DFT results

triclinic Rb₃KCl₈ (space group P1) by HSEsol (remark: doubtful: it includes the strain energy of another functional's geometry) -> KCl₂–RbCl₂ mixing energy (C2/m endmembers as reference) 2.699 meV/atom
RbK3Cl8 (space group P1) by r²SCAN (remark: doubtful: it includes the strain energy of another functional's geometry) -> KCl₂–RbCl₂ mixing energy (C2/m endmembers as reference) 3.303 meV/atom